Crystal & Space group & Method & Real part of the relative permittivity at 633 nm & ε″(633 nm) \\
\hline
Ba3Pd2Zn4 & C2/m & r2SCAN & -8.8 & 12 \\
Y3Te2Se & C2/m & r2SCAN+rVV10 & -3.8 & 5.5 \\